formula & space group & theory & remark & result \\
\hline
B-type CoSi$_2$ contact to 2.5 × 10²⁰ cm⁻³ doped Si & - & PBE & - & work of separation 2.79 J/m²; Fermi level's depth in the slab's own bands 0.00 eV; log10 of the n-type contact resistivity -8.90 Ω cm²; log10 of the p-type contact resistivity -8.89 Ω cm² \\
V$_{O3}$ (threefold site) adjacent to Sn in HfO$_2$ with Δμ(O) = −3 eV & - & r2SCAN (Freysoldt) & - & depth of the first electron 2.06 eV; relaxation energy of the first electron 1.53 eV; correlation energy U -0.531 eV; binding energy 0.379 eV \\
PmMg2 & Fd-3m & DFT (r2SCAN) & 4f moments left out & magnetic moment 0.00 μB per atom \\
InPtLa$_2$ & Fm-3m & DFT (PBE) & - & formation energy -0.65 eV per atom \\